Formula; Symmetry; System; Functional; Remark; Result
Mg2Zn2SSe3; P3m1, #156; -; PBE0; -; calculated band gap Eg 3.32 eV
Rb3CuI2; Immm, #71; biaxial ε∥ = +1.5%, (001) plane; SG4; without LO-TO splitting; highest Γ-point phonon frequency 73 cm^-1